{"formula": "orthorhombic Sr4PSe2", "sg": "Cmcm", "xc": "r2SCAN+rVV10", "principal EFG component V_zz at the P site [×10²¹ V/m²]": 3.99, "(V_xx − V_yy)/V_zz at the P site": 0.83, "principal EFG component V_zz at the Se site [×10²¹ V/m²]": 1.21, "(V_xx − V_yy)/V_zz at the Se site": 0.27}
{"formula": "monoclinic MgBiO2F", "sg": "P21/m", "xc": "r²SCAN", "density-of-states mass m_d* for holes [mₑ]": 5.1, "effective density of states in the valence band at 300 K [per cm³]": 2.9e+20, "energy offset between the first and second valence bands [eV]": 0.31}
{"formula": "triclinic GeSi15", "sg": "P-1", "xc": "r²SCAN", "4s-projected electron count per Ge site in the occupied bands": 1.3, "normalized first moment of the occupied Ge 4s projected density of states about the VBM [eV]": -9.22, "4p-projected electron count per Ge site in the occupied bands": 2.8, "normalized first moment of the occupied Ge 4p projected density of states about the VBM [eV]": -3.49, "3p-projected electron count per Si site in the occupied bands": 2.8, "normalized first moment of the occupied Si 3p projected density of states about the VBM [eV]": -3.69}
{"formula": "ZrNiAuAl", "sg": "P-6m2", "xc": "r²SCAN", "plasma energy [eV]": 3.01, "v_F,rms [×10⁵ m/s]": 3.22, "ρ_0 × λ [×10⁻¹⁶ Ω m²]": 20.0, "min. plasma freq. [eV]": 1.83, "max. plasma freq. [eV]": 3.45, "best-axis ρλ [×10⁻¹⁶ Ω m²]": 16.1}
{"formula": "orthorhombic AlAuPr", "sg": "Pnma", "xc": "r²SCAN", "unscreened Drude plasma energy [eV]": 3.17, "minimum unscreened plasma energy over polarizations [eV]": 2.76, "energy of the lowest-lying plasmon [eV]": 12.93, "localised surface plasmon Q factor (−ε_1/ε_2) for 633 nm light": 0.19, "solar absorptance α_s (opaque) [%]": 43, "visible transmittance T_vis at a film thickness of 10 nm [%]": 33}
{"formula": "CoNiZn2", "sg": "I4/mmm", "xc": "r²SCAN", "slope of ln(magnetic moment) vs. ln(volume)": 0.73, "bulk modulus −V(∂P/∂V) [GPa]": 152}
{"formula": "tetragonal BiMnNa", "sg": "P4/nmm", "xc": "r2SCAN+rVV10", "mean atomic volume [Å3/atom]": 25.7}
{"formula": "Ba3CdGe2O8", "sg": "P-3m1", "xc": "HSE", "computed E_gap [eV]": 4.85}
{"formula": "Ba2ScPd4Sn3", "sg": "P-4m2", "xc": "r²SCAN", "Ba 5d partial density of states at the Fermi level per eV per Ba atom": 0.53, "Sc 3d partial density of states at the Fermi level per eV per Sc atom": 0.72, "Pd 4d partial density of states at the Fermi level per eV per Pd atom": 0.22, "Sn 5s partial density of states at the Fermi level per eV per Sn atom": 0.038, "Sn 5p partial density of states at the Fermi level per eV per Sn atom": 0.64}
{"formula": "Tl3ThSb3Se8", "sg": "R-3m", "xc": "r2SCAN+rVV10", "enthalpy of formation [eV per atom]": -0.69}
{"formula": "tetragonal Cu3AgO4", "sg": "P42/m", "xc": "HSE", "computed E_gap [eV]": 1.35}
{"formula": "tetragonal BiGaIn14", "sg": "P4/mmm", "xc": "r²SCAN", "L* value": 95, "a* value": -1, "b* value": 0.00, "chroma C*": 1}
{"formula": "monoclinic TaZrS4", "sg": "P2/m", "xc": "r2SCAN+rVV10", "elastic stiffness C11 [GPa]": 166, "elastic stiffness C12 [GPa]": 31.5, "elastic stiffness C13 [GPa]": 9.3, "elastic stiffness C22 [GPa]": 166, "elastic stiffness C23 [GPa]": 10.0, "elastic stiffness C33 [GPa]": 43.5}
{"formula": "tetragonal Zn2Cu3Ta", "sg": "P4/mmm", "xc": "r²SCAN", "bulk resistivity times mean free path along the axis where the product is largest [×10⁻¹⁶ Ω m²]": 18.3}
{"formula": "monoclinic CoGd4Cl5", "sg": "C2/m", "xc": "r2SCAN+rVV10", "computed E_gap [eV]": 0.20}
{"formula": "Cs2AgBr7", "sg": "I4/mmm", "xc": "r2SCAN+rVV10", "closest Ag–Br contact distance [Å]": 2.52, "nearest-neighbour spacing d(Br–Br) [Å]": 2.64, "closest Cs–Br contact distance [Å]": 3.85}